{"compound": "wurtzite CdSe", "space_group": "P63mc", "system": "interstitial Cl", "method": "HSE06", "shortest Cl–Cd separation, defect charge -1 [angstrom]": 2.68}